When the Dy-Th-Pd compound DyTh3Pd12 (space group P4/mmm) is calculated with r2SCAN, the formation energy is -0.97 eV atom⁻¹.